Simulation summary

molybdenite (MoS₂) [P6₃/mmc, hexagonal], P on the S site next to Re on the Mo site (P(S)–Re(Mo)), 2H polytype, at the measured lattice, charge 0, atom: Re with 5 S at 2.37 to 2.39 Å and 1 P at 2.42 Å, part of the defect by PBEsol ΔSCF on r²SCAN geometries (remark: such values missed their lab check, which had only other elements; the frozen core may make Re's shifts too large) → core-level Re 4f binding-energy shift (relative to Re on Mo's site at charge +1) -0.67 eV